Calculated properties

reduced-density amorphous InGaZnO4 (ρ = 5.53 g cm⁻³), Ga atom (bonded to 4 O at 1.81 to 1.95 Å), quenched structure 2, no defects; DFT-r2SCAN (remark: such values missed their lab check; a learned potential made the glass); gallium-71 quadrupolar coupling C_Q: 18.4 MHz; η_Q: 0.52